Simulation summary

## SiB3 in Imma
r²SCAN shifted to the HSE06 gap results
long-wavelength refractive index: 3.10
electronic part of the relative permittivity (εel): 9.63
589 nm refractive index: 3.40
long-wavelength birefringence: 0.486
birefringence at 589 nm: 0.701
lowest photon energy with direct absorption coefficient α_dir ≥ 1 μm⁻¹: 2.66 eV